Simulation summary

Within r2SCAN+rVV10, CoAsTe in P2<sub>1</sub>3, no. 198 is found to have a theoretical density of 8.18 g/cm3, a signed distance to the hull of all other phases (positive above) of 30 meV atom⁻¹ and a cohesive energy (E<sub>coh</sub>) of 3.74 eV per atom. Within rev-vdW-DF2, Tl2CaSe2 in P-3m1 is found to have a theoretical E<sub>g</sub> of 0.8 eV. Within r2SCAN, the W<sub>2</sub>CoIn (010) surface in Cmcm, no. 63 is found to have a specific surface energy of 0.7 J m⁻². The (11-23) surface of SiB6CP6 in R3m was studied in r2SCAN+rVV10, where its specific surface energy equals 2.5 J m⁻². CaYSiBO<sub>6</sub> in Cm, no. 8 was studied in r2SCAN, where its rigidity modulus equals 69 GPa and its Young's modulus of elasticity equals 173 GPa. CsNbTeO<sub>6</sub> in P4<sub>1</sub>22, no. 91 was studied in r2SCAN, where its net spin moment equals 0.0 μ_B/atom. The (102) surface of ZrTe in I41md was studied in r2SCAN+rVV10, where its specific surface energy equals 1.4 J m⁻². NiCu<sub>4</sub>Zn in C2, no. 5 was studied in r2SCAN, where its formation energy equals -0.1 eV per atom. TiMo in Pm-3m was studied in r2SCAN, where its mean atomic volume equals 16 Å3/atom. Within the study of a defect in DD-RSH-CAM (with r2SCAN+rVV10's lattice and size correction), the point defect H<sub>i</sub> in aluminium antimonate in P-42<sub>1</sub>m, no. 113 is found to have a DD-RSH-CAM formation energy of H_i⁺ at the VBM referenced to H<sub>2</sub> gas of -3.26 eV. Within r2SCAN+rVV10, AgCu<sub>2</sub>TaTe<sub>4</sub> in P-42m, no. 111 is found to have a mean atomic volume of 28 Å3/atom. Within r2SCAN, the K<sub>2</sub>CdSnO<sub>4</sub> (112) surface in I-4, no. 82 is found to have a specific surface energy of 0.7 J m⁻². Nd<sub>2</sub>YTaN<sub>4</sub> in C2/c, no. 15 was studied in r2SCAN, where its mean atomic volume equals 14 Å3/atom. Li<sub>3</sub>Ga<sub>3</sub>As<sub>4</sub>O<sub>12</sub> in P2<sub>1</sub>2<sub>1</sub>2, no. 18 was studied in r2SCAN, where its mean atomic volume equals 14 Å3/atom. Within r2SCAN+rVV10, Sn(PO4)(OH)·H2O in P-1 is found to have a hole self-trapping energy of 1.32 eV, a position of the hole polaron level relative to the valence band edge of 3.12 eV and a depth of the self-trapped hole level on O of 3.12 eV. Within r2SCAN, CaPd<sub>9</sub>Hg<sub>2</sub> in R-3m, no. 166 is found to have a mean atomic volume of 18 Å3/atom. Within HSE06, AcBO<sub>3</sub> in Pnma, no. 62 is found to have a theoretical lowest direct bandgap of 6.65 eV. Within r2SCAN, Re<sub>4</sub>TcC<sub>3</sub> in P-6m2, no. 187 is found to have a net spin moment of 0.0 μ_B/atom. Within r2SCAN+D4, the vanadia (001) surface in P4/n, no. 85 is found to have an ionisation energy of 8.6 eV. Within r2SCAN, the LaIr (211) surface in I4<sub>1</sub>md, no. 109 is found to have a specific surface energy of 0.2 J m⁻². MgSc<sub>5</sub>Nb<sub>6</sub>O<sub>24</sub> in P1, no. 1 was studied in r2SCAN, where its formation energy equals -3.2 eV per atom. Within r2SCAN, the (103) surface of Cu3Hg4Ga in P4/mmm (remark: perhaps lowered by a distortion) is found to have a specific surface energy of 0.4 J m⁻². the HfZr<sub>2</sub>C<sub>3</sub> (130) surface in Immm, no. 71 was studied in r2SCAN, where its specific surface energy equals 1.8 J m⁻². Y3AsS3 in Pm-3m was studied in r2SCAN+rVV10, where its net spin moment equals 0.0 μ_B/atom. Within HSE06, LiVO2(OH)2 in P21 is found to have a theoretical E<sub>g</sub> of 5.3 eV. Within r2SCAN+rVV10, BiHfS<sub>3</sub>Cl in Pnma, no. 62 is found to have a net spin moment of 0.0 μ_B/atom. Within r2SCAN+U, NaCu31O48 in R3 is found to have a largest atomic magnetic moment of 0.89 Bohr magnetons, a saturation magnetic polarisation J<sub>s</sub> of 0.00 T and an absolute value of the spin polarization at E<sub>F</sub> of 93 %. Within r2SCAN, AgCu<sub>3</sub>Al<sub>4</sub>O<sub>8</sub> in R-3m, no. 166 is found to have a formation energy of -2.2 eV per atom. The (210) surface of SrSnTe2 in P4/mmm was studied in r2SCAN, where its specific surface energy equals 0.3 J m⁻². In<sub>31</sub>Bi<sub>29</sub>O in Cm, no. 8 was studied in r2SCAN+rVV10, where its rigidity modulus equals 13 GPa and its Young's modulus of elasticity equals 35 GPa. NaAl2TaN4 in P-3m1 was studied in r2SCAN+rVV10, where its surface area fraction of the dominant form on the equilibrium crystal shape equals 37 %, its elongation of the equilibrium morphology equals 1 and its formation energy E<sub>f</sub> of 5 nm NPs equals -1.120 eV per atom. Ti<sub>5</sub>ON<sub>4</sub> in Immm, no. 71 was studied in r2SCAN, where its bulk modulus K equals 280 GPa.